beta-Cu2BaS2 (+1.5% [110] uniaxial strain, lateral dimensions fixed) was studied in vdW-DF-cx (remark: without LO-TO splitting), where its highest zone-center phonon equals 292 cm-1. Within MACE-MPA-0 (machine-learned potential), NiTi8 (I4/mmm, #139) (remark: without LO-TO splitting) is found to have a highest zone-center phonon of 207 cm-1. Al10In2AsP7Sb4 (Cm, #8) was studied in SevenNet-0 (machine-learned potential) (remark: without LO-TO splitting), where its highest zone-center phonon equals 406 cm-1. Within SevenNet-l3i5 (machine-learned potential), Ir4MnGe6 (I-42m, #121) (remark: not the ground state; without LO-TO splitting) is found to have a highest zone-center phonon of 300 cm-1. Within rVV10, C2H6N10O2 (P-1, #2) (2 GPa) (remark: without LO-TO splitting) is found to have a highest zone-center phonon of 2978 cm-1. Within PET-MAD-S 1.6 (machine-learned potential), Na2MgGeS4 (I-42m) (remark: without LO-TO splitting) is found to have a highest zone-center phonon of 401 cm-1. C4H4N8O2 (P21/c, #14) (3 GPa) was studied in r2SCAN+D3(BJ) (remark: without LO-TO splitting), where its highest zone-center phonon equals 3367 cm-1. Within PET-MAD-S 1.6 (machine-learned potential), Cs3PoF (Pm-3m) (remark: without LO-TO splitting) is found to have a highest zone-center phonon of 154 cm-1.